DFT results

gaseous SbH2(SH), name: dihydrido(sulfanyl)antimony / ωB97M-V//ωB97X-D3(BJ) / Sb 5p character of the excess-electron orbital in the relaxed anion 64 % / S 3p character of the excess-electron orbital in the relaxed anion 30 % / excess-electron orbital weight outside the occupied free-atom shells (relaxed anion) 4 % / excess-electron orbital RMS radius (optimised anion) 2.5 Å
gaseous SbH2(NEtMe), name: (ethylmethylamido)dihydridoantimony / ωB97M-V//ωB97X-D3(BJ) (remark: the ion is at best metastable) / Sb 5p character of the excess-electron orbital in the relaxed anion 59 % / N 2p character of the excess-electron orbital in the relaxed anion 19 % / H 1s character of the excess-electron orbital in the relaxed anion 12 % / excess-electron orbital weight outside the occupied free-atom shells (relaxed anion) 5 % / excess-electron orbital RMS radius (optimised anion) 2.2 Å
gaseous Sb(SiH3), name: (silyl)antimony / ωB97M-V//ωB97X-D3(BJ) / Sb 5p character of the excess-electron orbital in the relaxed anion 92 % / H 1s character of the excess-electron orbital in the relaxed anion 5 % / excess-electron orbital RMS radius (optimised anion) 2.0 Å
gaseous SbCl2(SH), name: dichloro(sulfanyl)antimony / ωB97M-V//ωB97X-D3(BJ) / Sb 5p character of the excess-electron orbital in the relaxed anion 74 % / S 3p character of the excess-electron orbital in the relaxed anion 13 % / Cl 3p character of the excess-electron orbital in the relaxed anion 11 % / excess-electron orbital RMS radius (optimised anion) 2.0 Å
gaseous SbPhCl2, name: dichloro(phenyl)antimony / ωB97M-V//ωB97X-D3(BJ) / Sb 5p character of the excess-electron orbital in the relaxed anion 77 % / Cl 3p character of the excess-electron orbital in the relaxed anion 11 % / C 2p character of the excess-electron orbital in the relaxed anion 10 % / excess-electron orbital RMS radius (optimised anion) 2.2 Å
gaseous SbH2Ph, name: dihydrido(phenyl)antimony / ωB97M-V//ωB97X-D3(BJ) (remark: the ion is at best metastable) / Sb 5p character of the excess-electron orbital in the relaxed anion 49 % / H 1s character of the excess-electron orbital in the relaxed anion 19 % / C 2p character of the excess-electron orbital in the relaxed anion 16 % / C 2s character of the excess-electron orbital in the relaxed anion 5 % / excess-electron orbital weight outside the occupied free-atom shells (relaxed anion) 7 % / excess-electron orbital RMS radius (optimised anion) 2.4 Å
gaseous SbMe, name: methylantimony / ωB97M-V//ωB97X-D3(BJ) / Sb 5p character of the excess-electron orbital in the relaxed anion 97 % / excess-electron orbital RMS radius (optimised anion) 2.0 Å
gaseous SbI3, name: antimony triiodide / ωB97M-V//ωB97X-D3(BJ) / Sb 5p character of the excess-electron orbital in the relaxed anion 68 % / I 5p character of the excess-electron orbital in the relaxed anion 30 % / excess-electron orbital RMS radius (optimised anion) 2.3 Å
gaseous SbEtCl2, name: dichloro(ethyl)antimony / ωB97M-V//ωB97X-D3(BJ) / Sb 5p character of the excess-electron orbital in the relaxed anion 82 % / Cl 3p character of the excess-electron orbital in the relaxed anion 14 % / excess-electron orbital RMS radius (optimised anion) 1.9 Å
gaseous SbMe2(NHMe), name: dimethyl(methylamido)antimony / ωB97M-V//ωB97X-D3(BJ) (remark: the ion is at best metastable) / Sb 5p character of the excess-electron orbital in the relaxed anion 60 % / N 2p character of the excess-electron orbital in the relaxed anion 15 % / C 2p character of the excess-electron orbital in the relaxed anion 8 % / H 1s character of the excess-electron orbital in the relaxed anion 4 % / excess-electron orbital weight outside the occupied free-atom shells (relaxed anion) 6 % / excess-electron orbital RMS radius (optimised anion) 2.3 Å
gaseous Sb(CF3)2, name: bis(trifluoromethyl)antimony / ωB97M-V//ωB97X-D3(BJ) / Sb 5p character of the excess-electron orbital in the relaxed anion 92 % / excess-electron orbital RMS radius (optimised anion) 1.8 Å
gaseous SbF3, name: antimony trifluoride / ωB97M-V//ωB97X-D3(BJ) / Sb 5p character of the excess-electron orbital in the relaxed anion 83 % / F 2p character of the excess-electron orbital in the relaxed anion 15 % / excess-electron orbital RMS radius (optimised anion) 1.8 Å
gaseous Sb(CF3)Cl2, name: dichloro(trifluoromethyl)antimony / ωB97M-V//ωB97X-D3(BJ) / Sb 5p character of the excess-electron orbital in the relaxed anion 76 % / Cl 3p character of the excess-electron orbital in the relaxed anion 20 % / excess-electron orbital RMS radius (optimised anion) 1.9 Å
gaseous SbBr3, name: antimony tribromide / ωB97M-V//ωB97X-D3(BJ) / Sb 5p character of the excess-electron orbital in the relaxed anion 73 % / Br 4p character of the excess-electron orbital in the relaxed anion 25 % / excess-electron orbital RMS radius (optimised anion) 2.1 Å
gaseous SbH2(NCO), name: dihydrido(isocyanato)antimony / ωB97M-V//ωB97X-D3(BJ) / Sb 5p character of the excess-electron orbital in the relaxed anion 77 % / N 2p character of the excess-electron orbital in the relaxed anion 9 % / excess-electron orbital weight outside the occupied free-atom shells (relaxed anion) 4 % / excess-electron orbital RMS radius (optimised anion) 2.2 Å
gaseous Sb(vinyl)2, name: divinylantimony / ωB97M-V//ωB97X-D3(BJ) / Sb 5p character of the excess-electron orbital in the relaxed anion 79 % / C 2p character of the excess-electron orbital in the relaxed anion 20 % / excess-electron orbital RMS radius (optimised anion) 2.2 Å